DFT results

an N dangling bond (backed by three Al) near the interface of Al2O3 on Al0.25Ga0.75N(0001), 1.1 Å into the Al0.25Ga0.75N from interface 2, the N face, (000-1), of Al0.25Ga0.75N against Al2O3, total charge 0, reaction: N• + H2 → N-H + H / RPBE (remark: one path at one site in one model; the H2 is bound to the site; the released atom ends up bonded, not free; a doubtful saddle; no saddle lies above both ends; not checked against measurements) / energy of the transition state relative to the neutral dangling bond alone and H2 in the gas: 0.86 eV
HfO2/SiO2 on Si(110), Si dangling bond (backed by three Si, a centre of the Pb family) near the interface, 0.7 Å into the Si from interface 1, the upper (110) face of Si against SiO2, total charge 0, reaction: Si• + H2 → Si-H + H / RPBE (remark: one path at one site in one model; a doubtful saddle; no saddle lies above both ends; the same calculation in HSE06 missed its lab check) / energy of the transition state relative to the neutral dangling bond alone and H2 in the gas: 1.59 eV
an N dangling bond (backed by two Si) near the interface of Si4O5N2 on Si(001), 4.6 Å into the amorphous Si4O5N2 from interface 2, total charge 0, reaction: N• + H2 → N-H + H / LC-ωPBE (remark: one path at one site in one model; not checked against measurements) / energy of the transition state relative to the neutral dangling bond alone and H2 in the gas: 0.42 eV / energy of the final state relative to the neutral dangling bond alone and H2 in the gas: -0.54 eV / reaction energy from separated reactants to separated products: -0.55 eV
Si<sub>0.75</sub>Ge<sub>0.25</sub>(110)/SiO<sub>2</sub> interface with Si<sub>0.75</sub>Ge<sub>0.25</sub> pseudomorphically strained to Si, Si dangling bond (backed by three Si, a centre of the Pb family) near the interface, 0.9 Å into the Si0.75Ge0.25 from interface 1, total charge 0, reaction: Si• + H2 → Si-H + H / RPBE (remark: one path at one site in one model; the released atom ends up bonded, not free; the same calculation in HSE06 missed its lab check) / energy of the transition state relative to the neutral dangling bond alone and H2 in the gas: 1.24 eV / reaction energy from separated reactants to separated products: 1.31 eV